Calculated properties

ωB97M-V/SMD//B3LYP-D4 with no outer waters gives aqueous [Hf(C7H4O3)(H2O)6]²⁺ (square antiprismatic, singlet, ligand bound by 1 carboxyl O and 1 phenolic O; ligand, in any protonation state: salicylate) an IAO partial charge of Hf of 1.79 e, an intrinsic atomic orbital charge on the salicylate ligand of -1.10 e, a ⟨q_IAO⟩ of the H₂O ligands of 0.22 e and an IAO partial charge of the most positively charged hydrogen atom of 0.450 e.